Computed values

Sn solutes at the symmetric Σ3 (111)[1-10] tilt boundary in bcc Mo, solute in place of Mo, solute density per area 2.91 nm⁻² / PBEsol + Landauer transport (remark: the same calculation in r2SCAN missed its lab check on pure metals' clean boundaries; may not be converged) / RA_doped − RA_clean 0.177 fΩ m² / RA product 0.949 fΩ m² / average reflection probability R 54.3 % / areal Landauer conductance 0.5722 ×10¹⁵ S/m²